According to r²SCAN, TbZnGe (space group P6_3/mmc) (remark: 4f levels left out) has a calculated band gap of 0.00 eV.
According to r²SCAN, Na2ZrTeO6 (space group R-3) has a formation energy per atom of -2.24 eV atom⁻¹.
At the r²SCAN level, Fe3Pt2 (space group I4/mmm) shows a total magnetic moment per atom of 2.03 μ_B/atom.
According to PBEsol, InTaSe2 (space group P-6m2) has a calculated band gap of 0.00 eV.